Calculated properties

formula, symmetry, system, method, energy of substitution [eV]
triclinic Y6P3TeSe2, "P-1, No. 2", "S replacing Se (S_{Se}), sublattice concentration 1/6", MACE-MPA-0 (machine-learned potential), -0.17
tetragonal Ga2Ru2YC, "P4/mmm, No. 123", "Ag replacing Ru (Ag_{Ru}), sublattice concentration 1/8", GGA-PBEsol, 2.54